DFT results

1. MgMnN₂ (I-42d): r2SCAN energy of formation -0.6 eV per atom
2. Gd₂CuS₄ (C2/m): PBE energy of formation -1.5 eV per atom